Simulation summary

Q: What does r2SCAN meta-GGA give for S→Al substitution (S in place of Al) at the Σ3 (112)[1-10] symmetric tilt GB in CsCl-structure RuAl (energetically preferred site, 0.87 nm² of boundary area per solute atom) (remark: the host has moments that may be an artifact)?
A: The nearest Ru neighbor distance of the S solute is 2.32 Å, the nearest Al neighbor distance of the S solute is 2.85 Å, the S solute charge from Bader analysis is -0.65 e and the atomic volume of the S solute (Voronoi) is 12.8 Å³.

Task: estimate the r2SCAN meta-GGA result for substitutional S on Ru sites at the RuAl(110)/TaN(0001) interface (WC-type TaN, Ta-terminated) (ground-state solute site, one solute per 1.51 nm² of interface, lattice-matched at 6:10 surface cells with a 24.7° twist, TaN strained by 1.6% and -0.5%) (remark: an idealized interface, with no sites tried inside the TaN).
Answer: nearest Ru neighbor distance of the S solute 2.30 Å, nearest Al neighbor distance of the S solute 2.31 Å, nearest Ta neighbor distance of the S solute 2.34 Å, nearest N neighbor distance of the S solute 3.16 Å, S solute charge from Bader analysis -1.44 e and atomic volume of the S solute (Voronoi) 14.8 Å³